{"formula": "ZnGa", "sg": "C2/m, monoclinic", "xc": "r2SCAN", "reflectivity (450 nm) [%]": 83, "reflectivity (550 nm) [%]": 82, "reflectivity (633 nm) [%]": 79, "reflectivity (650 nm) [%]": 79}